1. Al3Ga2NP4 (P1): HSE06 nearest-neighbor distance averaged over Ga atoms 2.192 angstrom
2. NiYLa2 (P4mm), iron on the nickel site, 1/8 substitution: r2SCAN+rVV10 electronic DOS in a window of about ±0.4 eV centered on the Fermi energy 1.156 states/eV per atom
3. FrAsH (C2/m), (010) surface, 5.7 Å film: HSEsol VBM depth below vacuum 2.0 eV
4. Bi2CaF8(101) slab (I4/mmm), 10.0 Å thick: SevenNet-0 (machine-learned potential) surface energy σ 0.3 J/m²
5. CdSiN2(110) slab (I-42d), 16.9 Å thick: r²SCAN VBM depth below vacuum 5.7 eV
6. In7Ir3 (Im-3m), neutral iridium antisite on the indium site (7-fold site), supercell of 40 atoms: PBEsol+SOC (remark: doubtful) total magnetic moment per cell 0.299 μB, largest local magnetic moment (spin contribution) 0.055 μB, maximum absolute local orbital moment 0.009 μB
7. CdMg3Se4 (P-43m), neutral missing cadmium atom, supercell of 32 atoms: EV93 total magnetic moment per cell 2 μB, largest local magnetic moment (spin contribution) 0.245 μB
8. AgBa2(101) slab (I4/mmm), 11.7 Å thick: HSEsol+SOC (remark: doubtful: it includes the strain energy of another functional's geometry) surface energy σ 0.5 J/m²
9. Rh3W(100) slab (Pmmn), 10.8 Å thick: r²SCAN mean nearest-neighbour distance 2.598 angstrom, vertical distance between the film's topmost and bottommost nuclei 8.708 angstrom, shortest interatomic distance d_min 2.520 angstrom
10. BaCoAuP (P4/nmm): SevenNet-l3i5 (machine-learned potential) lowest optical phonon frequency at Γ (imaginary shown as negative) 30.94 1/cm
11. AsP3 (Cm): HSE06+D3(BJ) (remark: doubtful) theoretical minimum direct energy gap 0.659 eV
12. In2TiHf9 (P4/mmm), tantalum on the hafnium site (site 2 of 4), 1/18 substitution: MACE-MPA-0 (machine-learned potential) substitution energy 0.4 eV
13. wurtzstannite ZnCu2SiSe4, indium on the silicon site, 1/4 substitution: r²SCAN substitution energy -0.2 eV
14. MoW4Nb5(110) slab (P4/mmm), 9.1 Å thick: vdW-DF2 work function 4.8 eV
15. Ca4SrS5 (C2/m): PET-MAD-S 1.6 (machine-learned potential) G_VRH 38.63 GPa, Young's modulus (Voigt–Reuss–Hill average) 94.79 GPa, isotropic Poisson ratio (VRH) 0.227, aggregate compressional wave velocity V_P 6.236 km s⁻¹, v_t (polycrystal) 3.706 km s⁻¹, θ_D from the mean sound velocity 422.9 K
16. MnS2 (R-3m), sheet, 2 layers: rVV10 mean nearest-neighbour distance 2.352 angstrom, vertical distance between the top and bottom atoms 8.788 angstrom, average interlayer distance d 6.115 angstrom
17. Ga2Y4O(100) slab (I4/mmm), 4.5 Å thick: PBEsol (remark: doubtful: the cells may differ in a second way, such as a distortion that only some of them made, so their differences needn't come from the stated change) surface energy σ 1.1 J/m²
18. Rh4Ti4AsP3 (P-43m): HSE06 G_VRH 68.97 GPa, Young's modulus (Voigt–Reuss–Hill average) 184.8 GPa, energy of mixing ΔE_mix (reference states: TiRhAs and TiRhP, both in space group F-43m) 4.184 meV atom⁻¹, isotropic Poisson ratio (VRH) 0.339, aggregate compressional wave velocity V_P 6.450 km s⁻¹, v_t (polycrystal) 3.181 km s⁻¹
19. Hg2Cd3Se2Te3 (Cm): r²SCAN (remark: doubtful: the gap is so narrow that the bands may be inverted) orientationally averaged effective hole mass (harmonic average) 0.159 mₑ
20. Sr2AgGa4Ge3 (C222), In substituting for Ga (site 2 of 3), 1 in 12: PET-OMat-S (machine-learned potential) substitution energy 0.3 eV
21. RuLaSi2 (P2_1/m), palladium on the ruthenium site, 1/8 substitution: MACE-MPA-0 (machine-learned potential) substitution energy 0.1 eV
22. GaNi5Se2 (I4/mmm), freestanding sheet, number of layers: 1: vdW-DF-cx work function 4.7 eV
23. CaSr4O5(110) slab (I4/m), 5.6 Å thick: r²SCAN conduction band minimum below the vacuum level 1.0 eV
24. Ti3TaSi4 (Cmc2_1): HSE06 heat of formation -0.8 eV atom⁻¹
25. Ti4SnTe8 (R-3m), neutral Ti vacancy (site 2 of 2), 26-atom cell: HSE06 (remark: doubtful: the moment doesn't fit the electron count, so bands are partly filled on this k-mesh) theoretical ε(lowest unoccupied) − ε(highest occupied) 0.000 eV, total magnetic moment per cell 1.5 μB, largest local magnetic moment (spin contribution) 0.865 μB
26. CoIrTa(10-10) slab (P6_3/mmc), 14.6 Å thick: HISS+SOC theoretical band gap 0.0 eV
27. HfSc3C2S2 (P3m1): PBEsol electronic DOS in a window of about ±0.2 eV centered on the Fermi energy 0.255 states/eV per atom, G_VRH 108.6 GPa, Young's modulus (Voigt–Reuss–Hill average) 261.5 GPa, elastic stiffness c11 288.8 GPa, elastic stiffness c12 74.64 GPa, elastic stiffness c13 76.95 GPa
28. CuBa (R-3m): r²SCAN (remark: doubtful: the average over energy may be far from the value at the Fermi level itself, and can even change the other way) electronic DOS in a window of about ±0.4 eV centered on the Fermi energy 0.767 states/eV per atom
29. Cu3SrGe2(110) slab (C2/m), 3.9 Å thick: WC work function 3.1 eV
30. GaRh6Sc5(001) slab (Immm), 13.3 Å thick: HSE06 (remark: doubtful: it includes the strain energy of another functional's geometry) surface energy σ 1.9 J/m²
31. PdAu3Cu3Sn5 (Cm), neutral Sn vacancy (site 1 of 5), 36-atom cell: PBEsol (remark: doubtful: a label or description may not fit the structure that was computed) electronic DOS in a window of about ±0.4 eV centered on the Fermi energy 0.418 states/eV per atom
32. Ta2W3 (R-3m), neutral W vacancy (next to 4 Ta and 4 W), 35-atom cell: PBEsol electronic DOS in a window of about ±0.4 eV centered on the Fermi energy 0.575 states/eV per atom